{"compound": "CdPd3O4", "space_group": "Pm-3n", "system": "(211) surface", "method": "DFT-r2SCAN", "hydrogen adsorption energy calculated with the r²SCAN functional [eV]": -1.03, "adsorption energy of CO calculated with the r²SCAN functional [eV]": -1.745, "r²SCAN adsorption energy difference ΔE_H − ΔE_CO [eV]": 0.72}
{"compound": "AgAu5", "space_group": "C2/m, no. 12", "system": "slab: large", "method": "DFT-r2SCAN", "hydrogen adsorption energy calculated with the r²SCAN functional [eV]": 0.01, "adsorption energy of OOH calculated with the r²SCAN functional [eV]": 4.194, "r²SCAN adsorption energy difference ΔE_H − ΔE_OOH [eV]": -4.18}
{"compound": "(101)-oriented ErPt2Si surface", "space_group": "Pnma, no. 62", "method": "DFT-r2SCAN", "hydrogen adsorption energy calculated with the r²SCAN functional [eV]": -0.60, "adsorption energy of OOH calculated with the r²SCAN functional [eV]": 1.695, "r²SCAN adsorption energy difference ΔE_H − ΔE_OOH [eV]": -2.29}
{"compound": "Ti2Cr3Si", "space_group": "P63/mmc, no. 194", "method": "DFT-r2SCAN", "hydrogen adsorption energy calculated with the r²SCAN functional [eV]": -1.29, "adsorption energy of OH calculated with the r²SCAN functional [eV]": -2.763, "r²SCAN adsorption energy difference ΔE_H − ΔE_OH [eV]": 1.48}
{"compound": "(130)-oriented Zr3SiC surface", "space_group": "Cmcm, no. 63", "method": "DFT-r2SCAN", "hydrogen adsorption energy calculated with the r²SCAN functional [eV]": -1.53}
{"compound": "(102)-oriented CoNiPt2 surface", "space_group": "P4/mmm, no. 123", "method": "DFT-r2SCAN", "hydrogen adsorption energy calculated with the r²SCAN functional [eV]": -0.54, "sulfur adsorption energy calculated with the r²SCAN functional [eV]": -1.80, "r2SCAN adsorption energy of H relative to that of S [eV]": 1.25}
{"compound": "Zr2N", "space_group": "P42/mnm, no. 136", "method": "DFT-r2SCAN", "hydrogen adsorption energy calculated with the r²SCAN functional [eV]": -1.30}
{"compound": "(112)-oriented GdNiIn5 surface", "space_group": "P4/mmm, no. 123", "method": "DFT-r2SCAN", "hydrogen adsorption energy calculated with the r²SCAN functional [eV]": -0.26, "oxygen adsorption energy calculated with the r²SCAN functional [eV]": -0.89, "r2SCAN adsorption energy of H relative to that of O [eV]": 0.63}
{"compound": "(0001)-oriented CoNb4Se8 surface", "space_group": "P63/mmc, no. 194", "method": "DFT-r2SCAN", "hydrogen adsorption energy calculated with the r²SCAN functional [eV]": 0.13, "adsorption energy of OH calculated with the r²SCAN functional [eV]": -0.446, "r²SCAN adsorption energy difference ΔE_H − ΔE_OH [eV]": 0.58}
{"compound": "(110)-oriented HfNiBi surface", "space_group": "F-43m, no. 216", "system": "slab: large", "method": "DFT-r2SCAN", "hydrogen adsorption energy calculated with the r²SCAN functional [eV]": -1.131}
{"compound": "(210)-oriented TiNiGe surface", "space_group": "Pnma, no. 62", "method": "DFT-r2SCAN", "hydrogen adsorption energy calculated with the r²SCAN functional [eV]": -0.99, "adsorption energy of OH calculated with the r²SCAN functional [eV]": -1.125, "r²SCAN adsorption energy difference ΔE_H − ΔE_OH [eV]": 0.14}
{"compound": "(001)-oriented GdYPt surface", "space_group": "Pnma, no. 62", "method": "DFT-r2SCAN", "hydrogen adsorption energy calculated with the r²SCAN functional [eV]": -0.79}
{"compound": "Mn4N3", "space_group": "I4/mmm", "system": "(100) surface", "method": "DFT-r2SCAN", "hydrogen adsorption energy calculated with the r²SCAN functional [eV]": -0.22, "nitrogen adsorption energy calculated with the r²SCAN functional [eV]": -1.17, "r2SCAN adsorption energy of H relative to that of N [eV]": 0.96}
{"compound": "(112)-oriented HfCuGe surface", "space_group": "I4/mmm, no. 139", "method": "DFT-r2SCAN", "hydrogen adsorption energy calculated with the r²SCAN functional [eV]": -0.404}
{"compound": "(130)-oriented Zr3SiN surface", "space_group": "Cmcm, no. 63", "method": "DFT-r2SCAN", "hydrogen adsorption energy calculated with the r²SCAN functional [eV]": -1.56}
{"compound": "(110)-oriented Heusler YAg2In surface", "method": "DFT-r2SCAN", "hydrogen adsorption energy calculated with the r²SCAN functional [eV]": -0.774, "adsorption energy of CO calculated with the r²SCAN functional [eV]": -1.75, "r²SCAN adsorption energy difference ΔE_H − ΔE_CO [eV]": 0.98}
{"compound": "Zr4NbC5", "space_group": "I4/mmm", "system": "(110) surface", "method": "DFT-r2SCAN", "hydrogen adsorption energy calculated with the r²SCAN functional [eV]": -0.54}
{"compound": "Pd2Bi3Te", "space_group": "P-3m1", "system": "(0001) surface", "method": "DFT-r2SCAN", "hydrogen adsorption energy calculated with the r²SCAN functional [eV]": 0.51, "oxygen adsorption energy calculated with the r²SCAN functional [eV]": 1.49, "r2SCAN adsorption energy of H relative to that of O [eV]": -0.98}
{"compound": "beta-MgAgSb", "space_group": "P4/nmm", "system": "(001) surface", "method": "DFT-r2SCAN", "hydrogen adsorption energy calculated with the r²SCAN functional [eV]": 0.71, "adsorption energy of CH3 calculated with the r²SCAN functional [eV]": 1.08, "r²SCAN adsorption energy difference ΔE_H − ΔE_CH3 [eV]": -0.37}
{"compound": "(21-31)-oriented WC-type zirconium monotelluride surface", "method": "DFT-r2SCAN", "hydrogen adsorption energy calculated with the r²SCAN functional [eV]": -0.95}
{"compound": "(10-14)-oriented HfNbC2 surface", "space_group": "R-3m, no. 166", "method": "DFT-r2SCAN", "hydrogen adsorption energy calculated with the r²SCAN functional [eV]": -0.04, "nitrogen adsorption energy calculated with the r²SCAN functional [eV]": 0.10, "r2SCAN adsorption energy of H relative to that of N [eV]": -0.14}
{"compound": "(010)-oriented CuIrO4 surface", "space_group": "Cmmm, no. 65", "method": "DFT-r2SCAN", "hydrogen adsorption energy calculated with the r²SCAN functional [eV]": -1.88, "sulfur adsorption energy calculated with the r²SCAN functional [eV]": 0.20, "r2SCAN adsorption energy of H relative to that of S [eV]": -2.08}
{"compound": "(100)-oriented orthorhombic perovskite calcium iridate surface", "system": "slab: large", "method": "DFT-r2SCAN", "hydrogen adsorption energy calculated with the r²SCAN functional [eV]": -1.285}
{"compound": "(10-10)-oriented CaCu5-type lanthanum pentanickel surface", "method": "DFT-r2SCAN", "hydrogen adsorption energy calculated with the r²SCAN functional [eV]": -0.99, "sulfur adsorption energy calculated with the r²SCAN functional [eV]": -3.17, "r2SCAN adsorption energy of H relative to that of S [eV]": 2.19}
{"compound": "(10-10)-oriented Ti2SiC MAX phase surface", "system": "slab: large", "method": "DFT-r2SCAN", "hydrogen adsorption energy calculated with the r²SCAN functional [eV]": -0.116}
{"compound": "(0001)-oriented Zr2Fe3Al surface", "space_group": "P63/mmc, no. 194", "method": "DFT-r2SCAN", "hydrogen adsorption energy calculated with the r²SCAN functional [eV]": -0.958, "adsorption energy of CO calculated with the r²SCAN functional [eV]": -1.93, "r²SCAN adsorption energy difference ΔE_H − ΔE_CO [eV]": 0.98}
{"compound": "Li3YCu8", "space_group": "P3m1, no. 156", "method": "DFT-r2SCAN", "hydrogen adsorption energy calculated with the r²SCAN functional [eV]": -0.68}
{"compound": "(0001)-oriented TiAuAl surface", "space_group": "P63/mmc, no. 194", "method": "DFT-r2SCAN", "hydrogen adsorption energy calculated with the r²SCAN functional [eV]": -0.449}
{"compound": "(111)-oriented Zr2Co21B6 surface", "space_group": "Fm-3m, no. 225", "method": "DFT-r2SCAN", "hydrogen adsorption energy calculated with the r²SCAN functional [eV]": -0.91, "adsorption energy of CH3 calculated with the r²SCAN functional [eV]": -0.02, "r²SCAN adsorption energy difference ΔE_H − ΔE_CH3 [eV]": -0.89}
{"compound": "(010)-oriented HfZr2Bi3 surface", "space_group": "Cmcm, no. 63", "method": "DFT-r2SCAN", "hydrogen adsorption energy calculated with the r²SCAN functional [eV]": -0.964}
{"compound": "(100)-oriented HfTa3C4 surface", "space_group": "Pm-3m, no. 221", "method": "DFT-r2SCAN", "hydrogen adsorption energy calculated with the r²SCAN functional [eV]": -0.053}
{"compound": "(31-1)-oriented Co5Ir2 surface", "space_group": "C2/m, no. 12", "method": "DFT-r2SCAN", "hydrogen adsorption energy calculated with the r²SCAN functional [eV]": -0.654}